- BN, sheet: LDA conduction band minimum below the vacuum level 1.59 eV
- HgGeBr₆, two-dimensional structure: PBEsol conduction band minimum below the vacuum level 5.32 eV
- rhombohedral ordered Si₀.₅Ge₀.₂₅Sn₀.₂₅ (112̄0) in R3m, #160, film thickness: 8.2 Å, termination: H: PBEsol conduction band minimum below the vacuum level 3.43 eV
- tetragonal Y₂Sc₃N₅ (110) in I4/mmm, #139, slab thickness = 4.7 Å: vdW-DF-cx conduction band minimum below the vacuum level 2.42 eV
- tetragonal Cs₂PdI₆ (100) in I4/mmm, #139, slab thickness = 17.7 Å: PBEsol conduction band minimum below the vacuum level 5.46 eV
- wurtzite SiC (101̄0), film thickness: 10.7 Å, termination: H: PBE conduction band minimum below the vacuum level 2.19 eV
- orthorhombic ordered Ge₀.₅Si₀.₅O₂ (110) in C222₁, #20, slab thickness = 5.1 Å: PBE conduction band minimum below the vacuum level 4.24 eV
- CdZnO2 in R3m, (11-20) surface, 6.9 Å film: PBE+D3(BJ) conduction band minimum below the vacuum level 4.81 eV
- rhombohedral BiSbSeTe₂ in R3m, #160, two-dimensional structure, 2-layer stack: HSE06@PBE (remark: doubtful) conduction band minimum below the vacuum level 4.27 eV
- monoclinic ordered W₀.₅Mo₀.₅S₂ in Cm, #8, two-dimensional structure, 1-layer slab: PBE0@PBE conduction band minimum below the vacuum level 3.35 eV
- rhombohedral InB₃P₂Sb₂ (112̄0) in R3m, #160, slab thickness = 7.4 Å: HSE03 conduction band minimum below the vacuum level 4.21 eV
- Li3Al2GaO6 in C2/m, (010) surface, 12.8 Å film: vdW-DF-C09 conduction band minimum below the vacuum level 2.59 eV
- trigonal PtS₂ in P3̄m1, #164, two-dimensional structure, 2-layer stack: r²SCAN+rVV10 conduction band minimum below the vacuum level 4.84 eV
- rhombohedral ordered Cd₀.₂Hg₀.₈Te (112̄0) in R3m, #160, slab thickness = 6.9 Å: LDA conduction band minimum below the vacuum level 4.10 eV
- orthorhombic Al₃P₂As (010) in Imm2, #44, slab thickness = 17.6 Å: r2SCAN conduction band minimum below the vacuum level 4.39 eV
- vacancy-ordered double perovskite Cs₂SnCl₆ (110), slab thickness = 11.0 Å: PBEsol conduction band minimum below the vacuum level 4.47 eV